Simulation summary

hexagonal Ni6PtPd (P-6m2) (magnetic moments reversed on every other (0001) plane) was studied in PBEsol+SOC, where its net moment equals 0.01 μB per atom.
monoclinic Bi2Se3O10 (C2/c) was studied in PBEsol, where its mean electron mass equals 1.31 electron masses.
Lu2S3 (R-3m) was studied in HSE06+BSE, where its reflectance at 589 nm equals 19.71 % and its refractive index at 589 nm equals 2.597.
Within r²SCAN, tetragonal Fe5Te4 (I4/m) (remark: doubtful: it includes the strain energy of another functional's geometry) is found to have an energy of formation of -0.02 eV per atom.
Within mBEEF, tetragonal Ni2GeSi (P4/nmm) is found to have an energy of formation of -0.33 eV per atom.
Within r²SCAN, tetragonal Fe5CrSi2 (I4/mmm) (in the CrFe5Al2 lattice) (remark: doubtful: the cell isn't fully relaxed) is found to have a density of states within about 0.2 eV of the Fermi level of 0.622 states/eV per atom, a spin polarisation near the Fermi level of 14.36 % and a largest spin moment on one atom of 2.969 μB.
Within PBEsol, rhombohedral BNT (R3) ((0001) biaxial strain, ε = +2.4%) (remark: doubtful) is found to have a hole mass (harmonic mean over directions) of 7.355 m_e.
Within PET-OMat-S (machine-learned potential), Hf2TiGe2 (P4/mbm) is found to have a volume of 18.1 Å³ per atom.
Within MACE-MPA-0 (machine-learned potential), hexagonal rhenium (P63/mmc) is found to have a volume of 15.2 Å³ per atom.
Within PET-OMat-S (machine-learned potential), trigonal Mg8S5Se2Te (P3m1) is found to have a lowest optical phonon at the zone centre (negative if imaginary) of 24.37 cm⁻¹.
triclinic C44H34N2S6 (P-1) was studied in rVV10 (remark: without LO-TO splitting), where its top optical phonon equals 3168 cm⁻¹.
Within HSE06, Ga4InAs2Sb3 (Imm2) is found to have a calculated smallest direct gap of 0.478 eV.